r²SCAN predicts that Ti4CoN2 (Cmcm, orthorhombic) (remark: metallic, and in good metals electrons carry most of the heat) has a bulk over shear modulus of 1.56, a longitudinal sound speed of 8.41 km/s, a transverse sound speed of 4.95 km/s, a mean sound speed of 5.49 km/s, a Debye temperature of 719 K and a minimum lattice thermal conductivity of 2.0 W/(m K). r²SCAN predicts that Ca2Pd3As (R-3m, rhombohedral) (remark: metallic, and in good metals electrons carry most of the heat) has a bulk over shear modulus of 2.89, a longitudinal sound speed of 4.47 km/s, a transverse sound speed of 2.17 km/s, a mean sound speed of 2.44 km/s, a Debye temperature of 274 K and a minimum lattice thermal conductivity of 0.69 W/(m K). r2SCAN+rVV10 predicts that ordered La2BiAs0.5P0.5 (P2/m, monoclinic) (remark: metallic, and in good metals electrons carry most of the heat) has a bulk over shear modulus of 1.72, a longitudinal sound speed of 4.00 km/s, a transverse sound speed of 2.29 km/s, a mean sound speed of 2.54 km/s, a Debye temperature of 238 K and a minimum lattice thermal conductivity of 0.47 W/(m K). r2SCAN+U predicts that inverse spinel NiFe2O4 (Imma) has a bulk over shear modulus of 2.61, a longitudinal sound speed of 7.49 km/s, a transverse sound speed of 3.77 km/s, a mean sound speed of 4.23 km/s, a Debye temperature of 576 K and a minimum lattice thermal conductivity of 1.8 W/(m K). In the lab, NiFe2O4 (spinel, Fd-3m) shows a longitudinal speed of sound of 7.23 km/s (polycrystal) and a transverse speed of sound of 3.66 km/s (polycrystal). r²SCAN predicts that Zr4RhBi2 (I4/mcm) (remark: metallic, and in good metals electrons carry most of the heat) has a bulk over shear modulus of 1.75, a longitudinal sound speed of 4.17 km/s, a transverse sound speed of 2.37 km/s, a mean sound speed of 2.64 km/s, a Debye temperature of 273 K and a minimum lattice thermal conductivity of 0.60 W/(m K). r2SCAN+rVV10 predicts that BaYSe2F (P4/mmm, tetragonal) has a bulk over shear modulus of 1.77, a longitudinal sound speed of 4.66 km/s, a transverse sound speed of 2.64 km/s, a mean sound speed of 2.94 km/s, a Debye temperature of 292 K and a minimum lattice thermal conductivity of 0.62 W/(m K). r²SCAN predicts that Hf4NiCu (P4/mmm, tetragonal) (remark: metallic, and in good metals electrons carry most of the heat) has a bulk over shear modulus of 2.22, a longitudinal sound speed of 4.06 km/s, a transverse sound speed of 2.15 km/s, a mean sound speed of 2.40 km/s, a Debye temperature of 272 K and a minimum lattice thermal conductivity of 0.67 W/(m K). r²SCAN predicts that CuGeIrS4 (Imma, orthorhombic) has a bulk over shear modulus of 1.77, a longitudinal sound speed of 5.51 km/s, a transverse sound speed of 3.13 km/s, a mean sound speed of 3.48 km/s, a Debye temperature of 400 K and a minimum lattice thermal conductivity of 0.98 W/(m K). r²SCAN gives MnAu6Sn (C2/m, monoclinic) (remark: metallic, and in good metals electrons carry most of the heat) a bulk over shear modulus of 6.66, a longitudinal sound speed of 3.08 km/s, a transverse sound speed of 1.09 km/s, a mean sound speed of 1.24 km/s, a Debye temperature of 141 K and a minimum lattice thermal conductivity of 0.43 W/(m K). r2SCAN+U gives Sr3Mn2FeO9 (P-3m1, trigonal) (remark: metallic, and in good metals electrons carry most of the heat) a bulk over shear modulus of 1.63, a longitudinal sound speed of 7.51 km/s, a transverse sound speed of 4.37 km/s, a mean sound speed of 4.84 km/s, a Debye temperature of 640 K and a minimum lattice thermal conductivity of 1.8 W/(m K). r²SCAN gives Sr8Ni (Fm-3m, cubic) (remark: metallic, and in good metals electrons carry most of the heat) a bulk over shear modulus of 1.84, a longitudinal sound speed of 2.83 km/s, a transverse sound speed of 1.59 km/s, a mean sound speed of 1.77 km/s, a Debye temperature of 143 K and a minimum lattice thermal conductivity of 0.25 W/(m K). r²SCAN gives Ag4SnSe5 (I4/m, tetragonal) (remark: metallic, and in good metals electrons carry most of the heat) a bulk over shear modulus of 2.67, a longitudinal sound speed of 3.62 km/s, a transverse sound speed of 1.81 km/s, a mean sound speed of 2.03 km/s, a Debye temperature of 216 K and a minimum lattice thermal conductivity of 0.52 W/(m K). r2SCAN+U gives Cr2AsO6 (P4_2/mnm, tetragonal) (remark: metallic, and in good metals electrons carry most of the heat) a bulk over shear modulus of 1.85, a longitudinal sound speed of 8.86 km/s, a transverse sound speed of 4.96 km/s, a mean sound speed of 5.52 km/s, a Debye temperature of 778 K and a minimum lattice thermal conductivity of 2.3 W/(m K). r²SCAN predicts that Dy3GaS6 (Cmc2_1, orthorhombic) has a bulk over shear modulus of 2.12, a longitudinal sound speed of 4.61 km/s, a transverse sound speed of 2.48 km/s, a mean sound speed of 2.77 km/s, a Debye temperature of 291 K and a minimum lattice thermal conductivity of 0.66 W/(m K). r²SCAN predicts that Zr2AgAu (Pmma, orthorhombic) (remark: metallic, and in good metals electrons carry most of the heat) has a bulk over shear modulus of 2.29, a longitudinal sound speed of 4.45 km/s, a transverse sound speed of 2.34 km/s, a mean sound speed of 2.62 km/s, a Debye temperature of 287 K and a minimum lattice thermal conductivity of 0.69 W/(m K). r²SCAN predicts that Co5RhS8 (F-43m, cubic) has a bulk over shear modulus of 1.96, a longitudinal sound speed of 6.10 km/s, a transverse sound speed of 3.36 km/s, a mean sound speed of 3.75 km/s, a Debye temperature of 451 K and a minimum lattice thermal conductivity of 1.2 W/(m K). r²SCAN gives Ti3Nb3B4 (Amm2, orthorhombic) (remark: metallic, and in good metals electrons carry most of the heat) a bulk over shear modulus of 1.45, a longitudinal sound speed of 8.04 km/s, a transverse sound speed of 4.82 km/s, a mean sound speed of 5.34 km/s, a Debye temperature of 691 K and a minimum lattice thermal conductivity of 1.9 W/(m K). r²SCAN predicts that Ti2GaSi3 (Amm2, orthorhombic) (remark: metallic, and in good metals electrons carry most of the heat) has a bulk over shear modulus of 1.23, a longitudinal sound speed of 7.65 km/s, a transverse sound speed of 4.77 km/s, a mean sound speed of 5.26 km/s, a Debye temperature of 641 K and a minimum lattice thermal conductivity of 1.6 W/(m K). r2SCAN+U gives TiVO4 (Pm) a bulk over shear modulus of 2.80, a longitudinal sound speed of 8.03 km/s, a transverse sound speed of 3.95 km/s, a mean sound speed of 4.44 km/s, a Debye temperature of 589 K and a minimum lattice thermal conductivity of 1.8 W/(m K). r²SCAN gives Cs8HfMo6O24 (C2/m) a bulk over shear modulus of 2.60, a longitudinal sound speed of 2.85 km/s, a transverse sound speed of 1.44 km/s, a mean sound speed of 1.61 km/s, a Debye temperature of 175 K and a minimum lattice thermal conductivity of 0.43 W/(m K). r²SCAN predicts that FeCo10B3 (Fm-3m, cubic) (remark: metallic, and in good metals electrons carry most of the heat) has a bulk over shear modulus of 2.64, a longitudinal sound speed of 6.44 km/s, a transverse sound speed of 3.23 km/s, a mean sound speed of 3.62 km/s, a Debye temperature of 503 K and a minimum lattice thermal conductivity of 1.6 W/(m K). r²SCAN predicts that LaInAl3 (Imma, orthorhombic) (remark: metallic, and in good metals electrons carry most of the heat) has a bulk over shear modulus of 1.60, a longitudinal sound speed of 4.95 km/s, a transverse sound speed of 2.89 km/s, a mean sound speed of 3.20 km/s, a Debye temperature of 339 K and a minimum lattice thermal conductivity of 0.76 W/(m K). r²SCAN predicts that ScNiRu2Ga4 (R-3m, rhombohedral) (remark: metallic, and in good metals electrons carry most of the heat) has a bulk over shear modulus of 2.58, a longitudinal sound speed of 4.58 km/s, a transverse sound speed of 2.31 km/s, a mean sound speed of 2.59 km/s, a Debye temperature of 316 K and a minimum lattice thermal conductivity of 0.86 W/(m K). r2SCAN+U predicts that FeCr2TiO6 (P1) has a bulk over shear modulus of 2.47, a longitudinal sound speed of 8.11 km/s, a transverse sound speed of 4.16 km/s, a mean sound speed of 4.66 km/s, a Debye temperature of 641 K and a minimum lattice thermal conductivity of 2.0 W/(m K). r2SCAN+U predicts that SrMg30FeO32 (P4/mmm) has a bulk over shear modulus of 1.31, a longitudinal sound speed of 9.34 km/s, a transverse sound speed of 5.75 km/s, a mean sound speed of 6.34 km/s, a Debye temperature of 888 K and a minimum lattice thermal conductivity of 2.6 W/(m K). r²SCAN gives YAuOSe (Cmme, orthorhombic) a bulk over shear modulus of 2.29, a longitudinal sound speed of 4.12 km/s, a transverse sound speed of 2.16 km/s, a mean sound speed of 2.42 km/s, a Debye temperature of 271 K and a minimum lattice thermal conductivity of 0.66 W/(m K). r²SCAN predicts that DyMgPd (P-62m, hexagonal) (remark: metallic, and in good metals electrons carry most of the heat) has a bulk over shear modulus of 4.38, a longitudinal sound speed of 3.64 km/s, a transverse sound speed of 1.52 km/s, a mean sound speed of 1.72 km/s, a Debye temperature of 185 K and a minimum lattice thermal conductivity of 0.48 W/(m K). r2SCAN+rVV10 predicts that Rb2CeAg2Se4 (C2/m) has a bulk over shear modulus of 1.90, a longitudinal sound speed of 3.28 km/s, a transverse sound speed of 1.83 km/s, a mean sound speed of 2.03 km/s, a Debye temperature of 200 K and a minimum lattice thermal conductivity of 0.42 W/(m K). r²SCAN gives Ni3SnSe2S2 (C2, monoclinic) a bulk over shear modulus of 2.64, a longitudinal sound speed of 4.04 km/s, a transverse sound speed of 2.03 km/s, a mean sound speed of 2.27 km/s, a Debye temperature of 251 K and a minimum lattice thermal conductivity of 0.62 W/(m K). r²SCAN predicts that BaMg2Rh (Cmcm, orthorhombic) (remark: metallic, and in good metals electrons carry most of the heat) has a bulk over shear modulus of 1.81, a longitudinal sound speed of 3.67 km/s, a transverse sound speed of 2.07 km/s, a mean sound speed of 2.30 km/s, a Debye temperature of 230 K and a minimum lattice thermal conductivity of 0.49 W/(m K). r²SCAN gives V6PtGa5 (Immm, orthorhombic) (remark: metallic, and in good metals electrons carry most of the heat) a bulk over shear modulus of 2.35, a longitudinal sound speed of 5.08 km/s, a transverse sound speed of 2.65 km/s, a mean sound speed of 2.96 km/s, a Debye temperature of 364 K and a minimum lattice thermal conductivity of 0.98 W/(m K). r²SCAN gives Sc3TiAl8 (R3m, rhombohedral) (remark: metallic, and in good metals electrons carry most of the heat) a bulk over shear modulus of 1.16, a longitudinal sound speed of 8.21 km/s, a transverse sound speed of 5.20 km/s, a mean sound speed of 5.72 km/s, a Debye temperature of 656 K and a minimum lattice thermal conductivity of 1.5 W/(m K).